DFT results

Q: What does rev-vdW-DF2 give for cyclo[C(C(CH3)2)CHCHC(CH2)CHCH]* + O* → cyclo[C(C(CH2)(CH3))CHCHC(CH2)CHCH]* + OH* on Ru(0001) (remark: the barrier may be too low, as DFT didn't follow the whole path)?
A: The length of the breaking C-H bond in the transition state is 1.47 Å, the r(H···O) of the newly forming bond in the transition structure is 1.14 Å, the absolute value of the transition-state imaginary frequency, frozen slab is 893 cm^-1, the q_ads(TS), net Bader charge is -1.06 e and the zero-point energy contribution to the forward activation barrier is -0.07 eV.

Q: What does rev-vdW-DF2 give for the H-transfer step from adsorbed CH3CH to the Ir(211) surface, CH3CH* → CH3C* + H*?
A: The length of the breaking C-H bond in the transition state is 1.38 Å, the absolute value of the transition-state imaginary frequency, frozen slab is 494 cm^-1, the q_ads(TS), net Bader charge is -0.13 e and the zero-point energy contribution to the forward activation barrier is -0.12 eV.